DFT results

[rev-vdW-DF2] dissociation step *MoO2(C2H5)F → *MoO2F + *C2H5 on the (110) facet of Mo (remark: this method missed its lab check): energy barrier for the surface reaction from the adsorbed initial state = 0.38 eV
[optB88-vdW//rev-vdW-DF2] the reaction HCOOH* → HCO* + OH* on Ru(0001) precovered with 1.3 PhEt per nm², 1.59 nm² cell, PhEt: ethylbenzene (remark: the same calculation in rev-vdW-DF2 missed its lab check on clean surfaces' barriers): energy barrier for the surface reaction from the adsorbed initial state = 0.17 eV